First-principles data

formula; symmetry; method; result
cubic Ag6 In1 Sn1; Fm-3m; WC; computed bandgap energy 0.00 eV
In4BAs5; I-4; mBEEF; cell volume per atom 24.7 Å3/atom
Mg3HgTe4; P-43m; PBEsol; bulk elastic modulus 38 GPa
tetragonal Au2 Ti1; I4/mmm; r2SCAN; lowest zone-centre optic mode frequency (negative when imaginary) 116.0 1/cm